First-principles data

Formula & Space group & System & Functional & Result \\
\hline
gamma-Y$_{2}$Si$_{2}$O$_{7}$ (010) & - & - & r2SCAN meta-GGA & ionization potential 6.66 eV \\
beta-K$_{2}$SO$_{4}$ & - & - & HSE06 hybrid DFT & net magnetic moment 0.00 μB per atom \\
Zr5C4 & R-3m & dilute Sb solute & r2SCAN meta-GGA & heat of solution of Sb 1.76 eV; heat of solution of Sb at saturation 3.71 eV; change of volume by one atom of Sb 18.4 Å³ \\
Ni$_{2}$TiO$_{4}$ & Fd$\bar{3}$m & - & r2SCAN meta-GGA & bulk modulus 200 GPa \\
(NO$_{2}$)SbF$_{6}$ & Cmmm & - & optB86b-vdW & net magnetic moment 0.00 μB per atom \\
AgZnInSe$_{3}$ (010) & C222$_{1}$ & - & r2SCAN+rVV10 & surface energy 0.56 J/m² \\
Al$_{8}$Sb$_{7}$N & F$\bar{4}$3m & - & GGA-PBEsol & mean surface energy of the equilibrium shape 0.42 J/m²; flatness of the equilibrium shape 1; elongation of the equilibrium shape 1; sphericity of the equilibrium shape 0.94; formation energy of a 5 nm particle 0.014 eV per atom \\
CrSe$_{7}$F$_{48}$ (10$\bar{1}$7) & R$\bar{3}$ & non-spin-polarized & r2SCAN+rVV10 & surface energy 0.12 J/m² \\
Ga$_{4}$GeSb$_{2}$Te & I$\bar{4}$2m & - & r2SCAN+rVV10 & elongation of the equilibrium shape 1.054; flatness of the equilibrium shape 1; share of the equilibrium shape on its main form of face 47 %; mean surface energy of the equilibrium shape 0.73 J/m²; formation energy of a 5 nm particle -0.052 eV per atom; sphericity of the equilibrium shape 0.94 \\
MgNb$_{2}$O$_{4}$ & Pbcm & - & HSE06 hybrid DFT & calculated band gap 2.04 eV \\
Ni$_{16}$GeP$_{5}$ (30$\bar{1}$) & P$\bar{1}$ & non-spin-polarized & r2SCAN meta-GGA & work function 4.86 eV \\
Tl2LaAg2Te4 & C2/m & - & r2SCAN+rVV10 & mean surface energy of the equilibrium shape 0.40 J/m²; share of the equilibrium shape on its main form of face 28 %; flatness of the equilibrium shape 1.488; elongation of the equilibrium shape 1.13; sphericity of the equilibrium shape 0.89; formation energy of a 5 nm particle -0.568 eV per atom \\
ZrTiAl & P63/mmc & (10-13) surface & r2SCAN+rVV10 & surface energy 2.22 J/m² \\
Mn3Co3Ga2 & Pmmm & - & r2SCAN meta-GGA & shear modulus 58 GPa; Young's modulus 147 GPa \\
HfTi$_{4}$N$_{4}$ & C2/m & - & r2SCAN meta-GGA & bulk modulus 233 GPa \\
Pb$_{2}$Sn$_{2}$SbP$_{2}$ & R$\bar{3}$m & - & r2SCAN+rVV10 & net magnetic moment 0.00 μB per atom \\
Hf15SnO32 & Im-3m & - & QSGW & calculated band gap 5.67 eV \\
Y3ZrO & Pm-3m & - & r2SCAN meta-GGA & net magnetic moment 0.00 μB per atom \\
LiMoS$_{2}$ & P$\bar{1}$ & - & r2SCAN meta-GGA & shear modulus 57 GPa; Young's modulus 139 GPa \\
Ba5OS4 & R-3m & - & r2SCAN meta-GGA & volume 30.4 Å³ per atom \\
rocksalt HgPo & - & - & r2SCAN meta-GGA & bulk modulus 49 GPa \\
SrRhSi$_{2}$ & Cmcm & - & r2SCAN meta-GGA & density 5.24 g/cm³; energy above competing phases 53 meV/atom; cohesive energy 4.86 eV/atom; states at Fermi level 0.41 per eV per atom \\
BaGd$_{2}$ZnO$_{5}$ (100) & Pnma & - & r2SCAN meta-GGA & surface energy 1.15 J/m² \\
Mn3Co4Al & I4/mmm & (102) surface & r2SCAN meta-GGA & work function 4.01 eV \\